Computed values

Crystal & Space group & System & Method & Result \\
\hline
InMnHf2 & No. 123 & - & PBEsol+DMFT & long-time d-shell moment in the paramagnet (maximum over sites) 0.162 Bohr magnetons; max. d-shell μ_inst 1.778 Bohr magnetons; QP mass enhancement 1.120 \\
MnAu2Zn & - & (110) film, about 9 Å thick, with Ag for the outermost Au & PBEsol+DMFT & long-time d-shell moment in the paramagnet (maximum over sites) 3.816 Bohr magnetons; max. d-shell μ_inst 3.881 Bohr magnetons \\
WV2 & No. 194 & - & PBEsol+DMFT & long-time d-shell moment in the paramagnet (maximum over sites) 0.186 Bohr magnetons; max. d-shell μ_inst 1.852 Bohr magnetons; QP mass enhancement 1.171 \\
Ni5Rh4 & No. 139 & (100)-oriented surface, 7.7 Å thick layer & PBEsol+DMFT & long-time d-shell moment in the paramagnet (maximum over sites) 0.655 Bohr magnetons; max. d-shell μ_inst 1.287 Bohr magnetons; QP mass enhancement 1.941 \\
In2CrMnO6 & P1 & neutral O vacancy (site 2 of 6), 30-atom cell & PBEsol+DMFT & long-time d-shell moment in the paramagnet (maximum over sites) 4.729 Bohr magnetons; max. d-shell μ_inst 4.760 Bohr magnetons \\
NiHfP & No. 62 & - & PBEsol+DMFT & long-time d-shell moment in the paramagnet (maximum over sites) 0.039 Bohr magnetons; max. d-shell μ_inst 0.988 Bohr magnetons \\
WNbS3Se & No. 11 & - & PBEsol+DMFT & long-time d-shell moment in the paramagnet (maximum over sites) 0.130 Bohr magnetons; max. d-shell μ_inst 1.686 Bohr magnetons; QP mass enhancement 1.057 \\
Ga5RhLa & No. 123 & In_Ga defect (12-fold site), sublattice concentration 1/20 & PBEsol+DMFT & long-time d-shell moment in the paramagnet (maximum over sites) 0.031 Bohr magnetons; max. d-shell μ_inst 1.171 Bohr magnetons \\
MnTe2 & No. 63 & Al_Mn defect, sublattice concentration 1/8 & PBEsol+DMFT & long-time d-shell moment in the paramagnet (maximum over sites) 3.425 Bohr magnetons; max. d-shell μ_inst 3.600 Bohr magnetons \\
VHf6C7 & No. 12 & - & PBEsol+DMFT & long-time d-shell moment in the paramagnet (maximum over sites) 0.225 Bohr magnetons; max. d-shell μ_inst 1.744 Bohr magnetons \\
BiCuAgO4 & No. 74 & - & PBEsol+DMFT & long-time d-shell moment in the paramagnet (maximum over sites) 0.841 Bohr magnetons; max. d-shell μ_inst 0.942 Bohr magnetons \\
Ag3Co5 & No. 65 & - & PBEsol+DMFT & long-time d-shell moment in the paramagnet (maximum over sites) 1.514 Bohr magnetons; max. d-shell μ_inst 1.818 Bohr magnetons; QP mass enhancement 5.470 \\
RuZn3 & I4/mmm & - & PBEsol+DMFT & long-time d-shell moment in the paramagnet (maximum over sites) 0.201 Bohr magnetons; max. d-shell μ_inst 1.322 Bohr magnetons; QP mass enhancement 1.238 \\
V2Ti & - & (110)-oriented film, ~9 Å thick, outermost Ti replaced by Hf & PBEsol+DMFT & long-time d-shell moment in the paramagnet (maximum over sites) 0.409 Bohr magnetons; max. d-shell μ_inst 1.988 Bohr magnetons; QP mass enhancement 1.291 \\
body-centered cubic Au & - & Co_Au defect, with 3.12% cobalt & PBEsol+DMFT & long-time d-shell moment in the paramagnet (maximum over sites) 1.908 Bohr magnetons; max. d-shell μ_inst 1.988 Bohr magnetons \\
α-CuSr2B2O6 & - & neutral V_O defect (site 2 of 3), 44-atom supercell & PBEsol+DMFT & long-time d-shell moment in the paramagnet (maximum over sites) 0.861 Bohr magnetons; max. d-shell μ_inst 0.949 Bohr magnetons \\
MnNi2Zn & Fm-3m & (110) surface, 8.0 Å film & PBEsol+DMFT & long-time d-shell moment in the paramagnet (maximum over sites) 3.786 Bohr magnetons; max. d-shell μ_inst 3.878 Bohr magnetons \\
D022 VPt3 & I4/mmm & Cd substituting for V, 1 in 8 & PBEsol+DMFT & long-time d-shell moment in the paramagnet (maximum over sites) 0.654 Bohr magnetons; max. d-shell μ_inst 1.988 Bohr magnetons \\
Co4MgGe6 & No. 121 & - & PBEsol+DMFT & long-time d-shell moment in the paramagnet (maximum over sites) 0.073 Bohr magnetons; max. d-shell μ_inst 1.335 Bohr magnetons; QP mass enhancement 1.219 \\
MoVSn2S8 & P3m1 & Br substituting for S (site 2 of 8), 1 in 32 & PBEsol+DMFT & long-time d-shell moment in the paramagnet (maximum over sites) 0.751 Bohr magnetons; max. d-shell μ_inst 1.920 Bohr magnetons \\
Pd2CaGeP & No. 42 & - & PBEsol+DMFT & long-time d-shell moment in the paramagnet (maximum over sites) 0.013 Bohr magnetons; max. d-shell μ_inst 0.708 Bohr magnetons; QP mass enhancement 1.015 \\
SnTiS4 & No. 164 & neutral V_S defect (site 1 of 4), 36-atom supercell & PBEsol+DMFT & long-time d-shell moment in the paramagnet (maximum over sites) 0.333 Bohr magnetons; max. d-shell μ_inst 1.464 Bohr magnetons \\
CoZrBC & No. 129 & (100)-oriented surface, 5.0 Å thick layer & PBEsol+DMFT & long-time d-shell moment in the paramagnet (maximum over sites) 0.364 Bohr magnetons; max. d-shell μ_inst 1.487 Bohr magnetons; QP mass enhancement 1.315 \\
Ni2Sr2As2N & No. 12 & - & PBEsol+DMFT & long-time d-shell moment in the paramagnet (maximum over sites) 0.090 Bohr magnetons; max. d-shell μ_inst 1.083 Bohr magnetons \\